First-principles data

Calculations on a surface In atom (bonded to 3 As, and to Cl of the adsorbate; 0.5 Å below the adsorbate-free surface's top heavy atom) beside intact adsorbed MoO2Cl2 on bare In₀.₅Ga₀.₅As (110) substrate (adsorbed at an areal density of 0.69/nm²) with r²SCAN ΔSCF on r²SCAN+rVV10 geometries (remark: its lab check passed, but had no case like this; the alloy is an ordered stand-in; its calibration, in a metal, may not carry over) yield an In 3d5/2 core ionization energy (relative to the vacuum level of the surface with no adsorbate, calibrated using one experimental peak) of 449.21 eV.

Calculations on Ca substituting for Ti (CaTi) in cubic CTi (Fm3̄m) with PBEsol on r²SCAN geometries (remark: not checked against measurements) yield a defect formation energy of dissolved Ca, chemical potentials fixed by bulk Ca and bulk Ti of 5.63 eV.

Calculations on an O atom (bonded to 3 Ga and 1 Zn; 2.62 Å from the defect) (the lower in coupling of 2 such) at an O vacancy holding two H (charge 0; as two H on metals; the missing O was bonded to 2 Ga and 1 Zn; nearest metals Ga at 1.7 Å, Ga at 1.9 Å, Zn at 2.0 Å, Zn at 3.0 Å and Ga at 3.1 Å) in amorphous GaZnO_x (Ga/Zn = 2/1) with r²SCAN (remark: such values missed their lab check; a learned potential made the glass) yield a ¹⁷O quadrupole coupling constant (C_Q) of -3.23 MHz and an asymmetry ηQ of the quadrupole coupling tensor of 0.56.

With PW6B95-D3(BJ)//ωB97X-D3(BJ), we obtain for the gas-phase proton-transfer reaction Zr(OH)₂F₂ + H₂O → Zr(OH)₃F + HF (remark: the same calculation in ωB97M-V missed its lab check on transition metals' reaction enthalpies) a H(products) − H(reactants) at 298 K of 51.3 kJ/mol.

Calculations on rock-salt MgO with 1 Nb for Mg and 3 Li for Mg in 16 formula units (lowest arrangement found, stress-free, space group Fmm2, pseudocubic axes a ≤ b ≤ c) with PBEsol (remark: not checked against measurements; includes local shifts around the defects) yield a mean polar off-centring of magnesium along the a axis of 0.000 Å, a polar displacement parallel to b averaged over magnesium sites of 0.006 Å, a mean polar off-centring of magnesium along the c axis of 0.006 Å and a polarization estimated from nominal ionic charges of 1.2 μC/cm².

Calculations on the reaction [CH3][N]1[SiH]2[N]([CH3])[C]12[CH3]* → cyclo[C(CH3)N(CH3)SiHN(CH3)]* on Ni/Si-terminated NiSi(010) (axes b < a < c) with r²SCAN+rVV10//rev-vdW-DF2 (remark: not checked against measurements; a pose with a barely broken bond is lower) yield a reaction energy at infinite separation of the adsorbed species of -0.14 eV.

Calculations on Mn substituting for Ti (MnTi) in anatase O₂Ti (I4₁/amd) (charge 0, spin 3/2, about D2d symmetry, nucleus: O with 1 Mn at 1.89 Å and 2 Ti at 1.94 to 1.95 Å, 1.89 Å from the atom with the most spin, mean of 2 alike) with r²SCAN on HSE06 geometries yield an oxygen-17 quadrupole coupling constant (QCC) of 2.63 MHz and a local spin population from Voronoi analysis of 0.019 electrons.

Calculations on a C atom (in C11H10Co2O5; bonded to O and Co; one of 5 alike) of the adsorbed product of the step CCTBA → CO* + C11H10Co2O5* (CCTBA dissociates at its Co-C bond) on bare (111)-oriented aluminum surface (adsorbed at an areal density of 0.91/nm²) with PBEsol ΔSCF on r²SCAN+rVV10 geometries (remark: its lab check passed, but had no case like this; the product may have lower forms) yield a C 1s binding energy (referenced to the Fermi level, calibrated to one measured line) of 286.60 eV.

Calculations on an O vacancy with added F near the SiO₂/4H-SiC(112̄0) interface (a-SiO₂ side of interface 1, d = 0.6 Å) with TASK (remark: one site in one model; a metastable level in HSE06; the same calculation in HSE06 missed its lab check) yield a defect level (+1/0) above EV of 4H-SiC of 2.66 eV and a defect level (0/-1) above EV of 4H-SiC of 1.54 eV.

Calculations on the reaction 1/2 [RhCl(CO)2]2(g) → Rh(s) + 1/2 Cl2(g) + 2 CO(g) with rev-vdW-DF2 (remark: this method missed its lab check, putting depositions too far uphill) yield a reaction Gibbs energy at 400 °C with all gaseous species at partial pressures of 1 bar of 0.54 eV.

With RPBE//r²SCAN+rVV10, we obtain for the reaction In* + 3 F* + 3 Hacnac(g) → In vacancy + In(acnac)3(g) + 3 HF(g) (acnac = 4-iminopent-2-en-2-olate) at a top In atom (originally bonded to 6 F) on InF3(01-12) (1.17 nm² cell) (remark: r2SCAN+rVV10 missed its lab check on which materials etch) a net reaction energy per atom removed of 3.19 eV.

Calculations on an atomic F adlayer on the Si-terminated Mo₃Si(110) surface (10.3 F/nm²) with r²SCAN+rVV10 on rescaled rev-vdW-DF2 geometries (remark: the same calculation in rev-vdW-DF2 missed its lab check on pure metals; metastable, as a structure with another adatom moved lies lower) yield an integral adsorption energy per F atom relative to gaseous HF − ½ H₂, negative if exothermic of -1.05 eV.

With PBE0-D3(BJ)//ωB97X-D3(BJ), we obtain for the gas-phase dissociative electron attachment e⁻ + S(OH)(OtBu) → S(OH) + OtBu⁻ (remark: not checked against measurements) a 0 K thermochemical limit for the reaction of 1.03 eV.

With PBEsol, we obtain for the Σ3 (22-1)/(001)[1-10] asymmetric tilt grain boundary in fcc Cu (pulled along its normal at 0 K with the lateral lattice held, 42-site bicrystal 2.5 Å across at its narrowest with boundaries 13 Å apart, 450 eV cutoff, strain counted from the clean bicrystal's length, tension positive) a normal stress σn (ε = 0%) of -0.6 GPa, a normal stress σn (ε = 3%) of 3.8 GPa, a normal stress σn (ε = 6%) of 8.6 GPa, a normal stress σn (ε = 9%) of 13.0 GPa, a normal stress σn (ε = 12%) of 16.5 GPa and a normal stress σn (ε = 15%) of 19.5 GPa.

With rev-vdW-DF2, we obtain for the band of the Si-H stretch of SiH bonded to four Mo (one mode per cell) at the reacting site after the step SiH2Cl* → SiH2* + Cl* (earlier: SiH2Cl2 dissociates at its bond to Cl) on Mo(110) with no preadsorbed species (cell covering 1.1 square nanometres) (remark: not checked against measurements; the product may have lower forms) a surface-normal component of the infrared intensity per cell of 31 km/mol.

Calculations on gaseous CHF=CH (name: 2-fluorovinyl radical) with G0W0@ωB97X-D3(BJ)//ωB97X-D3(BJ) (remark: not checked against measurements) yield a negative of the energy of occupied level 7 relative to vacuum, counted from the highest, degenerate levels grouped of 18.0 eV, a negative of the energy of occupied level 8 relative to vacuum, counted from the highest, degenerate levels grouped of 18.3 eV, a negative of the energy of occupied level 9 relative to vacuum, counted from the highest, degenerate levels grouped of 20.2 eV, a negative of the energy of occupied level 10 relative to vacuum, counted from the highest, degenerate levels grouped of 20.7 eV, a negative of the energy of occupied level 11 relative to vacuum, counted from the highest, degenerate levels grouped of 24.8 eV and a negative of the energy of occupied level 12 relative to vacuum, counted from the highest, degenerate levels grouped of 25.4 eV.

With HSE06 on r²SCAN geometries, we obtain for an O atom (bonded to 4 In at 2.16 to 2.34 Å) in amorphous InGaO_x (In/Ga = 2/1) (defect-free quenched configuration #8) (remark: such values missed their lab check; a learned potential made the glass) a ¹⁷O quadrupole coupling constant (C_Q) of 1.61 MHz.

Calculations on an O atom (neighbours Ga at 1.83 Å (which has 4 O), Ga at 1.87 Å (4 O), Ga at 2.18 Å (6 O); 2.01 Å from the defect) at an O vacancy (charge +2; the missing O was bonded to 2 Ga and 1 Zn; nearest metals Zn at 1.6 Å, Ga at 2.2 Å, Ga at 2.6 Å, Zn at 3.2 Å and Ga at 3.3 Å) in amorphous GaZnO_x (Ga/Zn = 1/1) with r²SCAN (remark: such values missed their lab check; a learned potential made the glass; includes a lasting rearrangement of the glass) yield a ¹⁷O quadrupole coupling constant (C_Q) of 4.85 MHz and an asymmetry ηQ of the quadrupole coupling tensor of 0.76.

With r²SCAN, we obtain for an In atom (bonded to 6 O; to 5 O without the defect; 3.56 Å from the defect) at an O vacancy with one H 2.5 Å away (charge -1; as H on metal; the missing O was bonded to 3 In; the metals nearest to the vacant site are In at 1.9 Å, In at 2.2 Å, In at 2.4 Å, In at 2.5 Å and Ga at 3.6 Å) in amorphous indium gallium zinc oxide with an atomic ratio of In:Ga:Zn = 5:1:6 (remark: such values missed their lab check, which had only other elements; a learned potential made the glass; it may ionize in a larger cell; metals trap two of the electrons, and in HSE06 such forms are almost never as stable as charge +1; includes a lasting rearrangement of the glass) a ¹¹⁵In quadrupolar coupling constant C_Q of -124 MHz and an asymmetry ηQ of the quadrupole coupling tensor of 0.89.

Calculations on Hf on In's site next to N on O's site in bixbyite In2O3 (Ia-3) (in its lowest form at each charge) with HSE06 (remark: the pair may not be bound; the supercell may bias an open shell's anisotropy; its two charges lie on unlike sites or axes; not checked against measurements) yield a Fermi level above EV at which the stable charge state changes between +2 and +1, for a hydrostatic volume change of -1.5% of 1.391 eV, a Fermi level above EV at which the stable charge state changes between +2 and +1, for a hydrostatic volume change of +1.5% of 1.464 eV and an ε(+2/+1) − E_VBM for the lowest-energy orientation under [110] uniaxial stress at +1% strain of 1.443 eV.

Calculations on Na substituting for Al (NaAl) in cubic AlOs (Pm3̄m) (chemical potentials bounded by the elemental phases or spontaneous vacancy formation, competing compounds not considered) with PBEsol on r²SCAN geometries (remark: not checked against measurements) yield a heat of solution of bulk sodium at the Os-rich limit of 4.11 eV and a heat of solution of bulk sodium at the Al-rich limit of 4.82 eV.

With transition-state theory on RPBE with r²SCAN+rVV10's prefactor, we obtain for a single Cr adatom at a B step (with a triangular microfacet) of Au(111) (remark: the same calculation in r2SCAN+rVV10 missed its lab check on barriers; only a scale, as the barrier is under 3 kT) an adatom jump rate per path on the terrace at 100 °C of 1.4e+11 s⁻¹, an adatom jump rate per path on the terrace at 250 °C of 3e+11 s⁻¹ and an adatom jump rate per path on the terrace at 400 °C of 4.7e+11 s⁻¹.

Calculations on an O atom (of a hydroxyl; neighbours Ga at 1.86 Å (which has 4 O), In at 2.11 Å (6 O); H at 1.001 Å; 1.0 Å from the defect) at interstitial H (charge -1; as a hydroxyl; nearest metals Ga at 2.2 Å, Ga at 2.3 Å, In at 2.7 Å, Ga at 3.3 Å and Ga at 3.6 Å) in amorphous InGaO_x (In/Ga = 1/5) with HSE06 ΔSCF on r²SCAN geometries (remark: a learned potential made the glass; the structure isn't a minimum in HSE06; it may ionize in a larger cell; metals trap two of the electrons, and in HSE06 such forms are almost never as stable as charge +1; without the cell's charged background, about 0.2 eV higher per unit of positive charge) yield an O 1s XPS binding energy shift vs. the mean over O atoms in the defect-free film of 0.39 eV.

With r²SCAN ΔSCF on HSE06 geometries, we obtain for an O atom (bonded to 1 C at 1.24 Å and 1 Zn at 1.97 Å with an angle of 144°; bonded to the added C; 4.6 Å into the amorphous InGaZnO4 from the interface) at C on O's site with added F (charge +5; 4.4 Å into the amorphous InGaZnO4 from the interface) in a stack of model 2 of the amorphous SiO₂/amorphous InGaZnO₄ heterostructure (remark: atoms' shifts narrowly missed their lab check; one small model of the interface; includes a wider rearrangement of the stack; an unsure alignment; atoms move off their sites) a core-level shift (CLS) of O 1s from its mean binding energy inside the pristine (defect-free) amorphous InGaZnO₄ of 2.54 eV.